DFT results

Formula, Symmetry, Case, Theory, Result
TiMo8, "I4/mmm, No. 139", "neutral titanium-on-molybdenum antisite (next to 6 Mo and 2 Ti), supercell of 27 atoms", r2SCAN meta-GGA, mean outward shift of the defect site's first shell of neighbours 0.021 Å; largest shift of a host atom 0.030 Å
LuScO3(001), "Pnma, No. 62", 10.6 Å thick, HSE06 hybrid DFT, electron affinity 1.82 eV
CaBi2O4, "C2/m, No. 12", "zirconium substitutional on bismuth, 1 of 8 replaced", MACE-MPA-0 (machine-learned potential), substitution energy -4.59 eV
Zn3SSe2, "P3m1, No. 156", "neutral hydrogen interstitial, supercell of 36 atoms", r2SCAN meta-GGA, computed widest gap near the Fermi level 1.171 eV; computed gap between filled and empty levels 0.450 eV